At the MS-B86bl level, NbV₂Se₄Te₂ in P3m1, #156 (AFM stacking of FM (112̄0) layers) shows a density of electronic states g(E) within roughly 0.4 eV on either side of the Fermi level of 0.632 states/eV per atom and a largest local spin magnetic moment μ_spin of 0.819 μB. According to HSE12s, MnRu₂Ga in R3̄m, #166 (under biaxial strain of -0.75% in the (101̄0) plane) has a density of electronic states g(E) within roughly 0.4 eV on either side of the Fermi level of 0.489 states/eV per atom, a spin polarization ratio near the Fermi energy of -4.12 % and a largest local spin magnetic moment μ_spin of 4.052 μB. At the DFT-PBEsol level, Ir4CuNi3 in Fmm2 shows a density of electronic states g(E) within roughly 0.4 eV on either side of the Fermi level of 1.274 states/eV per atom. According to HSE12s, BaEu2Cu6Al3 in C2/m (+1.2% biaxial strain in the (010) plane) has a density of electronic states g(E) within roughly 0.4 eV on either side of the Fermi level of 0.431 states/eV per atom, a spin polarization ratio near the Fermi energy of -5.50 % and a largest local spin magnetic moment μ_spin of 7.010 μB. According to BEEF-vdW, Ti₃Rh₅Al₄ in Pmm2, #25 (keeping the Ti₃Co₅Al₄ lattice) has a density of electronic states g(E) within roughly 0.4 eV on either side of the Fermi level of 0.557 states/eV per atom. According to DFT-PBEsol, TaNb₂WC₄ in R3̄m, #166 (R3̄m ordering, 20% unlike pairs) has a density of electronic states g(E) within roughly 0.4 eV on either side of the Fermi level of 0.372 states/eV per atom, a max. Γ phonon freq. (computed cell) of 681.8 cm⁻¹ and a relative energy vs. the R3m ordering with 20% heteroatomic pairs of 2.532 meV/atom. According to vdW-DF3-opt2, V12PbAs3 in Fm-3 has a density of electronic states g(E) within roughly 0.4 eV on either side of the Fermi level of 0.901 states/eV per atom. According to DFT (LDA), YNiS₃ in Pnma, #62 (under biaxial strain of -3% in the (001) plane) has a density of electronic states g(E) within roughly 0.4 eV on either side of the Fermi level of 0.536 states/eV per atom. At the DFT-r2SCAN level, V₇Cr₆ in R3̄m, #166 shows a density of electronic states g(E) within roughly 0.4 eV on either side of the Fermi level of 0.920 states/eV per atom. At the MGGAC level, TaNb₅W₄Mo₂ in I4mm, #107 shows a density of electronic states g(E) within roughly 0.4 eV on either side of the Fermi level of 0.729 states/eV per atom. At the r2SCAN+SOC level, Ta₂MnAu₉ in P4/mmm, #123 shows a density of electronic states g(E) within roughly 0.4 eV on either side of the Fermi level of 0.922 states/eV per atom, a largest local spin magnetic moment μ_spin of 4.336 μB and a maximum on-site orbital magnetic moment (absolute value) of 0.020 μB. At the rVV10 level, Nb2WReS8 in Pmm2 shows a density of electronic states g(E) within roughly 0.4 eV on either side of the Fermi level of 0.506 states/eV per atom, a Voigt–Reuss–Hill shear modulus of 30.60 GPa, a Young's modulus (Voigt–Reuss–Hill average) of 77.62 GPa and a Poisson's ratio (Voigt–Reuss–Hill average) of 0.268. According to DFT-PBEsol, Zr3In2S6 in C2/m (-1.5% biaxial strain in the (010) plane) has a density of electronic states g(E) within roughly 0.4 eV on either side of the Fermi level of 0.346 states/eV per atom, a ΔE vs. the undeformed cell of 3.373 meV/atom and an average in-plane stress (tensile positive) of -1.565 GPa. According to r2SCAN+D3(BJ)-ATM+SOC, V₂W₄C₃N₃ in P3m1, #156 has a density of electronic states g(E) within roughly 0.4 eV on either side of the Fermi level of 0.281 states/eV per atom. According to DFT-r2SCAN, Ti₈AgAuAl₆ in I4/mmm, #139 has a density of electronic states g(E) within roughly 0.4 eV on either side of the Fermi level of 0.847 states/eV per atom. At the DFT-r2SCAN level, Ir₂Rh₄Al₃Cd₃ in Pmmm, #47 (keeping the Ir₂Rh₄Al₃Ga₃ lattice) shows a density of electronic states g(E) within roughly 0.4 eV on either side of the Fermi level of 0.291 states/eV per atom. At the DFT-HSE06 level, Mo₃GaC₂ in P6₃/mmc, #194 (keeping the Nb₃GaC₂ lattice) shows a density of electronic states g(E) within roughly 0.4 eV on either side of the Fermi level of 0.579 states/eV per atom. At the HSE06+D3(BJ) level, W₂VSnS₈ in Imm2, #44 (under biaxial strain of -1.5% in the (010) plane) (remark: doubtful: the cells may be in different spin or electronic states, so their differences needn't come from the stated change) shows a density of electronic states g(E) within roughly 0.4 eV on either side of the Fermi level of 0.150 states/eV per atom, a spin polarization ratio near the Fermi energy of 30.21 % and a largest local spin magnetic moment μ_spin of 1.355 μB. According to SOGGA, TiV₂CrN₄ in Cmmm, #65 (remark: doubtful) has a density of electronic states g(E) within roughly 0.4 eV on either side of the Fermi level of 0.766 states/eV per atom, a spin polarization ratio near the Fermi energy of -3.81 % and a largest local spin magnetic moment μ_spin of 1.691 μB. At the DFT-PBEsol level, Mg₃AlB₈ in P6/mmm, #191 shows a density of electronic states g(E) within roughly 0.4 eV on either side of the Fermi level of 0.189 states/eV per atom. According to DFT-PBEsol, Ba₅As₃ in P6₃/mcm, #193 (under biaxial strain of +3% in the (0001) plane) has a density of electronic states g(E) within roughly 0.4 eV on either side of the Fermi level of 0.539 states/eV per atom, a ΔE vs. the undeformed cell of 14.53 meV/atom and an average in-plane stress (tensile positive) of 1.982 GPa. According to DFT-HSE06, CrPt₂Cd in P4/mmm, #123 (-2.4% [110] uniaxial strain) (remark: doubtful: the run may have ended in a false, metastable or unconverged electronic or spin state) has a density of electronic states g(E) within roughly 0.4 eV on either side of the Fermi level of 0.480 states/eV per atom and a largest local spin magnetic moment μ_spin of 3.281 μB. At the DFT-r2SCAN level, TaMnIr₂ in Pmmm, #47 (4 GPa) (remark: not the ground state) shows a density of electronic states g(E) within roughly 0.4 eV on either side of the Fermi level of 0.587 states/eV per atom, a spin polarization ratio near the Fermi energy of -3.25 % and a largest local spin magnetic moment μ_spin of 3.075 μB. According to AM05, MoMnAs in P4/nmm has a density of electronic states g(E) within roughly 0.4 eV on either side of the Fermi level of 0.537 states/eV per atom.